Simulation summary

| Compound | System | Method | Remark | Result |
|---|---|---|---|---|
| a-La2Si2O7 | reaction La-O + H2S → La-SH + H-O of one molecule with one La-O bond, at one 2.41 Å bond picked for a low transition state, with the attacked La bonded to 7 O, and the leaving O to 1 Si and 2 La at angles of 97° and 121° to the bond, before the molecule comes | r2SCAN+rVV10 | a learned potential made the glass | QTAIM charge of the attacked La center 2.23 e; q_Bader(leaving O) -1.55 e |
| a-La2Hf2O7 | reaction La-O + NH3 → La-NH2 + H-O of one molecule with one La-O bond, saddle-point configuration, typical La–O bond 2.55 Å, attacked La with 8 O, leaving O bonded to 1 Hf and 3 La, angles to the bond 90°, 102° and 103° | r2SCAN+rVV10 | a learned potential made the glass; other bonds change too; a higher saddle may lie on the way | QTAIM charge of the attacked La center 2.14 e; q_Bader(leaving O) -1.36 e; Bader charge on the N atom of the molecule -1.57 e; Bader charge on the transferred H atom 0.61 e |